## Sc(NH3)Br3 (P-1)
r²SCAN+rVV10 results
electron DOS mass mde: 7.0 m_0
conduction-band effective DOS at 300 K: 4.7e+20 cm^-3
energy distance from the lowest conduction band to the next: 0.00 eV
hole eff. mass: 1.5 m_0
valence-band density-of-states effective mass: 3.0 m_0
effective density of states at the valence band edge at 300 K: 1.3e+20 cm^-3

## orthorhombic Fe2Tl3S4 (Pnma)
r2SCAN meta-GGA results
⟨q_Bader⟩(Tl): 0.62 e
⟨q_Bader⟩(Fe): 1.07 e
⟨q_Bader⟩(S): -1.00 e

## monoclinic PdHf2Ge2 (C2/m)
r2SCAN meta-GGA results
mean Bader atomic volume of hafnium: 15.3 Å3
mean Bader atomic volume of palladium: 18.7 Å3
mean Bader atomic volume of germanium: 19.1 Å3

## orthorhombic Au2Ag3Mg3 (Pmmm)
r2SCAN meta-GGA results
shear modulus: 23.6 GPa
Young's modulus E: 65.0 GPa
negative ratio of transverse to axial strain: 0.38
density: 9.35 g/cm3
bulk modulus −V(∂P/∂V): 89.2 GPa
Ranganathan–Ostoja-Starzewski anisotropy index: 12